L12 TiPt3 (Pm-3m), Mg substituting for Ti, 1 in 8 / r2SCAN+SOC (remark: doubtful) / DOS near EF (about ±0.4 eV): 0.394 states/eV per atom
orthorhombic PtSiS(1 0 0) surface (Pca21), 5.8 Å thick film / hybrid DFT (HSE06) (remark: doubtful) / calculated E_gap: 2.23 eV
NaLiTiF6 (P312) / hybrid DFT (HSE06) / cell volume per atom: 11.6 Å^3/atom
tetragonal Li2BrI(1 1 0) surface (I-42d), 8.6 Å thick film / SevenNet-l3i5 (machine-learned potential) / γ_surf: 0.14 J m⁻²
AuSnSb2 (Cmmm) / DFT (r2SCAN) / formation energy: 0.00 eV/atom
monoclinic HgZn5SeTe5 (Cm), neutral native Se interstitial (Se_i), 36-site supercell / HISS / calculated widest band gap in the vicinity of the Fermi level: 2.143 eV / calculated energy of the lowest unoccupied state relative to the highest occupied state: 2.143 eV
tetragonal Al2PSb(1 1 0) surface (I-42d), 10.3 Å thick film / HSE12 / calculated lowest direct band-gap energy E_dir: 1.809 eV
SiO2 (Pmma), neutral Si vacancy (site 2 of 2), 36-atom cell / DFT (r2SCAN) / net spin magnetic moment per cell: 4 μB / largest atomic spin magnetic moment: 0.779 μB